{"formula": "MoN (molybdenum nitride)", "sg": "P6̄2m, hexagonal", "xc": "DFT-PBEsol", "ρλ along the c-axis [10⁻¹⁶ Ω m²]": 7.867}
{"formula": "WNbC", "sg": "P-3m1", "xc": "DFT (r2SCAN)", "ρλ along the c-axis [10⁻¹⁶ Ω m²]": 11.20}
{"formula": "BaMgAu₂Zn intermetallic", "sg": "I4̄m2, tetragonal", "xc": "DFT (r2SCAN)", "ρλ along the c-axis [10⁻¹⁶ Ω m²]": 27.28}
{"formula": "BaCuGe3", "sg": "I4mm", "xc": "DFT (r2SCAN)", "ρλ along the c-axis [10⁻¹⁶ Ω m²]": 86.29}
{"formula": "TiPtIn intermetallic", "sg": "P6₃/mmc, hexagonal", "xc": "DFT-PBEsol", "ρλ along the c-axis [10⁻¹⁶ Ω m²]": 5.114}
{"formula": "Nb₂Ru intermetallic", "sg": "I4/mmm, tetragonal", "xc": "BEEF-vdW", "remark": "doubtful", "ρλ along the c-axis [10⁻¹⁶ Ω m²]": 9.780}
{"formula": "Zr₂Ta₂Cu intermetallic", "sg": "I4/mmm, tetragonal", "xc": "DFT (r2SCAN)", "ρλ along the c-axis [10⁻¹⁶ Ω m²]": 16.44}
{"formula": "BaLaGa₄ intermetallic", "sg": "P6/mmm, hexagonal", "xc": "DFT (r2SCAN)", "ρλ along the c-axis [10⁻¹⁶ Ω m²]": 590.1}
{"formula": "Sr₅Mg intermetallic", "sg": "P6̄m2, hexagonal", "xc": "DFT-PBEsol", "ρλ along the c-axis [10⁻¹⁶ Ω m²]": 28.79}
{"formula": "Sr2CaAg3", "sg": "P4/mmm", "xc": "DFT (r2SCAN)", "ρλ along the c-axis [10⁻¹⁶ Ω m²]": 13.31}
{"formula": "AgIn₃ intermetallic", "sg": "P4/mmm, tetragonal", "xc": "DFT (r2SCAN)", "ρλ along the c-axis [10⁻¹⁶ Ω m²]": 12.51}
{"formula": "Ta₂W₂Ag intermetallic", "sg": "I4/mmm, tetragonal", "case": "with the lattice vectors of Ta₂W₂Ru", "xc": "DFT (r2SCAN)", "ρλ along the c-axis [10⁻¹⁶ Ω m²]": 17.73}
{"formula": "Co₂AlGe₂ (cobalt aluminum germanide)", "sg": "P3̄m1, trigonal", "case": "with the lattice vectors of Co₂AlSi₂", "xc": "DFT-PBEsol", "ρλ along the c-axis [10⁻¹⁶ Ω m²]": 22.38}
{"formula": "bcc V", "case": "+1.5% uniaxial strain parallel to [111]", "xc": "AM05", "ρλ along the c-axis [10⁻¹⁶ Ω m²]": 3.276, "E_strained − E_unstrained [meV per atom]": 0.842, "uniaxial tensile stress (negative in compression) [GPa]": 1.536}
{"formula": "Au₂InAl₃ intermetallic", "sg": "P4̄m2, tetragonal", "xc": "DFT (r2SCAN)", "ρλ along the c-axis [10⁻¹⁶ Ω m²]": 11.47}
{"formula": "V₂In intermetallic", "sg": "I4/mmm, tetragonal", "case": "+1.5% uniaxial strain parallel to [001]", "xc": "DFT (r2SCAN)", "ρλ along the c-axis [10⁻¹⁶ Ω m²]": 52.52, "E_strained − E_unstrained [meV per atom]": 1.724, "uniaxial tensile stress (negative in compression) [GPa]": 2.362}
{"formula": "Zr₂Ru₃In intermetallic", "sg": "P4/mmm, tetragonal", "case": "with the lattice vectors of Ta₂Ru₃In", "xc": "DFT (r2SCAN)", "ρλ along the c-axis [10⁻¹⁶ Ω m²]": 13.84}
{"formula": "CdAg", "sg": "I41/amd", "xc": "DFT-PBEsol", "ρλ along the c-axis [10⁻¹⁶ Ω m²]": 10.16}
{"formula": "Cd2AuZn3", "sg": "R-3m", "xc": "DFT (r2SCAN)", "ρλ along the c-axis [10⁻¹⁶ Ω m²]": 16.58}
{"formula": "Au₂In₃Sb (gold indium antimonide)", "sg": "P4̄m2, tetragonal", "xc": "DFT (r2SCAN)", "ρλ along the c-axis [10⁻¹⁶ Ω m²]": 17.61}
{"formula": "Zr₂PtPdGe₂ (zirconium platinum palladium germanide)", "sg": "P6̄m2, hexagonal", "xc": "DFT (r2SCAN)", "ρλ along the c-axis [10⁻¹⁶ Ω m²]": 4.762}
{"formula": "Ta₂Ti₂CN", "sg": "P3m1, trigonal", "xc": "DFT (r2SCAN)", "ρλ along the c-axis [10⁻¹⁶ Ω m²]": 11.40}
{"formula": "LaAgZnAl2", "sg": "I-4m2", "xc": "DFT (r2SCAN)", "ρλ along the c-axis [10⁻¹⁶ Ω m²]": 11.62}
{"formula": "BaSr2GaO", "sg": "P4/mmm", "xc": "DFT (r2SCAN)", "ρλ along the c-axis [10⁻¹⁶ Ω m²]": 31.04}